Calculated properties

formula & symmetry & case & theory & remark & result \\
\hline
rhombohedral N$_{2}$Zr$_{3}$ & R-3c & +1.2% shear strain between [0001] and [1-100] & PET-OMat-S (machine-learned potential) & - & total energy per atom referenced to zero strain 0.636 meV atom⁻¹; shear component of the stress tensor 1.133 GPa \\
monoclinic Ga$_{5}$InP$_{6}$ & Cm & -1.5% biaxial strain in the (001) plane & GFN1-xTB (tight binding) & - & total energy per atom referenced to zero strain 3.726 meV atom⁻¹; mean in-plane stress (negative in compression) -1.763 GPa \\
rutile F$_{2}$Ni & P4$_{2}$/mnm & -1.2% biaxial strain in the (001) plane & PET-OMat-S (machine-learned potential) & - & total energy per atom referenced to zero strain 1.815 meV atom⁻¹; mean in-plane stress (negative in compression) -2.127 GPa \\
high quartz (O$_{2}$Si) & - & +2% uniaxial strain along [0001] & Tersoff (force field) & - & total energy per atom referenced to zero strain 1.317 meV atom⁻¹; uniaxial normal stress (compression negative) 1.500 GPa \\
Cr2O3 & R-3c & -0.75% uniaxial strain along [0001] & rigid-ion Morse (force field) & - & total energy per atom referenced to zero strain 0.439 meV atom⁻¹; uniaxial normal stress (compression negative) -1.899 GPa \\
tetragonal AlAs$_{3}$Ga$_{2}$ & P-4m2 & +4.5% biaxial strain in the (110) plane, other dimensions held & DFT-PBEsol & doubtful & total energy per atom referenced to zero strain 41.89 meV atom⁻¹ \\
wurtzite GaSb & P63mc & -1% biaxial strain in the (10-10) plane & DFT-PBEsol & - & total energy per atom referenced to zero strain 2.009 meV atom⁻¹; mean in-plane stress (negative in compression) -1.070 GPa \\
hexagonal BGaNP & P-6m2 & +1% biaxial strain in the (0001) plane & PET-OMat-S+D3(BJ) (machine-learned potential) & - & total energy per atom referenced to zero strain 5.300 meV atom⁻¹; mean in-plane stress (negative in compression) 5.212 GPa \\